DFT results

| formula | case | theory | remark | barrier height from the separately adsorbed reactants [eV] |
|---|---|---|---|---|
| reaction MoH2Cp2* + O* → MoH2(Cp)* + cyclo[CH(O)CHCHCHCH]* on Mo(111) | - | r2SCAN+rVV10//rev-vdW-DF2 | the same calculation in rev-vdW-DF2 missed its lab check; an adsorbate's ring lies on the surface, and has nearly left its metal; the barrier may be far too high, as the path may not begin at the reactant's lowest pose; DFT didn't follow the whole path | 2.41 |
| reaction Ru(MeCp)2* + O* → Ru(cyclo[C(CH2)CHCHCHCH])(MeCp)* + OH* on Ru(0001) precovered with 7.5 O per nm² | 1.59 nm² cell | RPBE//rev-vdW-DF2 | - | 1.25 |
| O* + HF* → F* + OH* on Pt(111) | - | rev-vdW-DF2 | this method missed its lab check; the top lies below the separated reactants or products | 0.30 |
| reaction Rh(acac)(CO)2* + O* → Rh(CO)2* + CH3C(O)2CHC(CH3)O* on Rh(211) precovered with 7.9 O per nm² | 1.78 nm² cell, acac: acetylacetonate | RPBE//rev-vdW-DF2 | the surface itself rearranges; the layer rearranges into a higher form than its reference, and a lower one may exist; the barrier may be too low, as DFT didn't follow the whole path; DFT didn't follow the whole path | 2.13 |